Simulation summary

| Compound | Symmetry | System | Theory | Remark | Density of states within about 0.2 eV of the Fermi level [states/eV per atom] |
|---|---|---|---|---|---|
| Pd3AuZn | C2/c, no. 15 | - | SG4 | - | 0.513 |
| AuCuIn | - | (001)-oriented film, roughly 14 angstroms thick, using the ordered phase's crystallographic axes, outermost indium atoms replaced by aluminum | HISS | doubtful | 0.260 |